First-principles data

* Mn at the Σ11 (113)[1-10] symmetric tilt grain boundary in fcc Cu, substituting on the most compressed Cu site, one solute atom per 0.85 nm²: DFT-r2SCAN (remark: this method missed its lab check) solute segregation energy, referenced to a substitutional site in bulk Cu (negative values favour segregation) 0.02 eV